G0W0 from r2SCAN, with spin-orbit coupling where it matters, at 300 K predicts that HfZrO4 (P-4m2) has a valence-band density of states mass from G₀W₀ of 8.17 m₀.
G0W0 from r2SCAN, with spin-orbit coupling where it matters, at 300 K predicts that orthorhombic Ga<sub>2</sub>SbAs (Pmn2<sub>1</sub>) (start: r²SCAN, carriers: holes) has a valence-band density of states mass from G₀W₀ of 0.21 m₀.
G0W0 from r2SCAN, with spin-orbit coupling where it matters, at 300 K predicts that trigonal Ca<sub>2</sub>In<sub>4</sub>As<sub>3</sub>P (P3m1) (start: r²SCAN, carriers: holes) has a valence-band density of states mass from G₀W₀ of 0.36 m₀.
G0W0 from r2SCAN, with spin-orbit coupling where it matters, at 300 K gives AuScS2 (R-3m) a valence-band density of states mass from G₀W₀ of 0.59 m₀.
G0W0 from r2SCAN, with spin-orbit coupling where it matters, at 300 K gives ilmenite-type LiAsO3 (R-3) a valence-band density of states mass from G₀W₀ of 14.44 m₀.
G0W0 from r2SCAN, with spin-orbit coupling where it matters, at 300 K predicts that hexagonal Ba<sub>3</sub>Ti<sub>3</sub>O<sub>6</sub>(BO<sub>3</sub>)<sub>2</sub> (P-62m) (start: r²SCAN, carriers: holes) has a valence-band density of states mass from G₀W₀ of 7.81 m₀.
G0W0 from r2SCAN, with spin-orbit coupling where it matters, at 300 K gives Ge2O3 (R-3c) a valence-band density of states mass from G₀W₀ of 0.55 m₀.
G0W0 from r2SCAN, with spin-orbit coupling where it matters, at 300 K gives monoclinic AlGeO<sub>3</sub> (P2<sub>1</sub>/c) a valence-band density of states mass from G₀W₀ of 6.79 m₀.